Calculated properties

Hf4Al2CF [P-3m1] by r2SCAN (remark: doubtful: two programs disagree under PBEsol) -> mean distance from the F site to its 6 nearest neighbours 2.507 Å